Calculated properties

| Formula | Space group | System | Functional | net moment change per monovacancy (ΔM_vac) [μB] |
|---|---|---|---|---|
| InSc₃Na₄Si₈O₂₄ | P2 | neutral oxygen vacancy defect | r2SCAN meta-GGA | 0.00 |
| PdLaKO₃ | Immm | neutral oxygen vacancy defect | r2SCAN meta-GGA | 0.00 |